Computed values

ordered In0.5Ga0.5P0.5Sb0.5 [R3m] by DFT-PBEsol → DOS near E_F (about ±0.2 eV) 0.157 states/eV per atom, average v_F 3.676 10⁵ m/s